First-principles data

Formula & Case & Functional & Remark & Out-of-plane electric field in the film (negative if it opposes the polarization) [MV/cm] \\
\hline
(001)-oriented polar orthorhombic Hf0.5Zr0.5O2 (space group Pca2_1) between short-circuited (110)-oriented tungsten electrodes & 8-cation-plane ordered alloy film, ε_biaxial = +2%, W (bcc) strained to match, abrupt contacts, single-domain state, P vs. cubic fluorite & TASK on r2SCAN+rVV10 geometries & not checked against measurements & 3.9 \\
a shorted capacitor of wurtzite Al0.67Sc0.33N (0001) between Pt(111) electrodes & 8 cation planes thick, ordered alloy with zigzag chains of the rarer cation, fcc Pt strained to fit the film, abrupt single-domain model, with Ti in place of the metal of the electrode's first plane at its top interface, polarized away from the top interface & TASK on r2SCAN+rVV10 geometries & not checked against measurements; an electrode reconstructed & 11.6 \\
shorted PbTiO3 FeCAP (P4mm phase, (001) orientation) with RuO2-terminated SrRuO3(001) on both sides & 17 cation monolayers, PbO terminal planes, cubic perovskite SrRuO3 electrodes strained in-plane to the film, atomically sharp single-domain model, top-interface terminal cations all replaced by Ca, polarization directed away from the top interface & LDA on r2SCAN+rVV10 geometries & not checked against measurements; sensitive to spin; a band edge is near the Fermi level in r2SCAN+rVV10, so carriers may spill into the film & -3.9 \\
a shorted capacitor of polar (Pca21) Hf0.5Zr0.5O2 (001) between Mo(110) electrodes & 8 cation planes thick, ordered alloy, bcc Mo strained to fit the film, abrupt single-domain model, polarization counted from cubic fluorite, with Sc in place of all the outermost cations and 1/2 O removed for each outermost cation at its top interface, polarized toward the top interface & r2SCAN+rVV10 & not checked against measurements; the film became distorted at an interface & -4.0 \\
a shorted capacitor of polar (Pca21) ZrO2 (001) between Ti-ended TiN(111) electrodes & 8 cation planes thick, rock-salt TiN strained to fit the film, abrupt single-domain model, polarization counted from cubic fluorite, with 1/2 H added for each outermost cation at its top interface, polarized away from the top interface & LDA on r2SCAN+rVV10 geometries & not checked against measurements; a band edge is near the Fermi level in r2SCAN+rVV10, so carriers may spill into the film & -1.8 \\
shorted capacitor of polar (Pca21) Hf0.5Zr0.5O2 (001) on Ti-ended TiN(111) and under W(110) & 8 cation planes thick, ordered alloy, rock-salt TiN and bcc W strained to fit the film, abrupt single-domain model, polarization counted from cubic fluorite, polarized toward the top interface & PBEsol on r2SCAN+rVV10 geometries & not checked against measurements & 5.1 \\
(001)-oriented polar orthorhombic Hf0.5Zr0.5O2 (space group Pca2_1) between short-circuited (110)-oriented vanadium electrodes & single-domain ordered-alloy slab with 8 cation planes, bcc vanadium strained to fit it, atomically abrupt interfaces, polarization measured from the cubic fluorite structure & r2SCAN+rVV10 & not checked against measurements & -2.7 \\
ferroelectric orthorhombic (Pca2_1) Hf0.5Zr0.5O2(111) sandwiched between short-circuited Pt(111) electrodes & 6 cation planes thick, ordered alloy, fcc Pt strained to fit the film, abrupt single-domain model, polarization counted from cubic fluorite, with 1/2 O removed for each outermost cation at its top interface, polarized away from the top interface & TASK on r2SCAN+rVV10 geometries & not checked against measurements & 1.8 \\
wurtzite GaN(0001) capacitor with short-circuited Rh(111) electrodes & monodomain ferroelectric 8 cation layers thick, fcc Rh constrained to its in-plane lattice, abrupt interfaces & self-consistent HSE06 on r2SCAN+rVV10 geometries & not checked against measurements; a hybrid is unreliable in the metal & 0.3 \\
short-circuited metal-ferroelectric-metal stack of orthorhombic Pca2_1 Hf0.5Zr0.5O2(001) with NiO2-terminated LaNiO3(001) on both sides & 8 cation planes thick, ordered alloy, cubic perovskite LaNiO3 strained to fit the film, abrupt single-domain model, polarization counted from cubic fluorite & self-consistent HSE06 on r2SCAN+rVV10 geometries & not checked against measurements; the electrode is strained by up to 6.2%; an electrode reconstructed; a band edge is near the Fermi level in r2SCAN+rVV10, so carriers may spill into the film; a hybrid is unreliable in the metal & -1.5 \\